At the PBE spin-spin tensor level, the VV⁰ defect in cubic SiC with one tin atom in a back position at a strain of (+1.5, −2, −0.5)% shows an axial zero-field splitting of 1503 MHz and a zero-field splitting parameter E of 122 MHz.
According to PBE (216 sites), NV⁻ in diamond with cap Ge and side Si at (+2, +2, −2)% strain has an axial zero-field splitting of 1899 MHz, a ¹³C isotropic hyperfine constant a at the C1 site of 127 MHz and a dipolar coupling constant b for ¹³C on site C1 of 24.9 MHz.
At the PBE (216 sites) level, the NV⁻ center in 3C-SiC with Sn at a back site under (0, +2, −2)% strain shows an axial zero-field splitting of 860.2 MHz, a ¹³C isotropic hyperfine constant a at the C1 site of 70.2 MHz and a dipolar coupling constant b for ¹³C on site C1 of 22.9 MHz.